Pt7Ag (No. 225) by HSE06 => density of states within about 0.2 eV of the Fermi level 0.847 states/eV per atom